Calculated properties

Ag2HgSiS4 (space group Pmn2_1) by r2SCAN => formation energy -0.45 eV per atom
VZrTaO6 (space group P4_2nm), using the VRuTaO6 cell parameters by r2SCAN => mean distance to the nearest neighbour 1.955 Å, mean distance from the Zr site to its 6 nearest neighbours 2.046 Å
PbCd5Se6 (space group C2/m) by LDA => formation energy -0.48 eV per atom
BaPdP (space group P6_3/mmc) by LDA => density of states within about 0.2 eV of the Fermi level 0.619 states/eV per atom
V2Co (space group I4/mcm) by r2SCAN (remark: doubtful) => phonon-limited resistivity at 300 K 82.0 μΩ cm
LaTaN2O (space group Ima2) by MACE-MPA-0 (machine-learned potential) => formation energy -2.05 eV per atom
NbW2RuN4 (space group P3m1) by HSE06 (remark: doubtful: it includes the strain energy of another functional's geometry) => formation energy -0.28 eV per atom
AuYTe2 (space group R3m), on the lattice of AgYTe2 by LDA => density of states within about 0.2 eV of the Fermi level 0.391 states/eV per atom, mean Fermi velocity 1.551 10⁵ m/s
Ca2HfS4 (space group I4/mmm) by AM05 (remark: without LO-TO splitting) => highest zone-center phonon 406 cm⁻¹
coesite (silicon(IV) oxide) (space group C2/c), +2.4% biaxial strain parallel to (100) by DD-r2SCANH => calculated band gap 10.04 eV; vs observed: unstrained SiO2 (amorphous): band gap 8.9 eV (approximate)
In3GaP3As (space group Amm2) by HSE06 => calculated smallest direct gap 1.196 eV
KSrMg4 (space group F-43m) by PBEsol => formation energy 0.03 eV per atom
Sr3MgO4 (space group Cmmm) by PBEsol => mean electronic relative permittivity 3.911, long-wavelength refractive index (mean over directions) 1.978
YAgS2 (space group P2/m) by r2SCAN (remark: doubtful) => electron effective mass 0.72 electron masses
BeLiVO4 (space group I-4) by r2SCAN => electron effective mass 3.69 electron masses
K3GeSe3 (space group C2/m) by WC => formation energy -1.07 eV per atom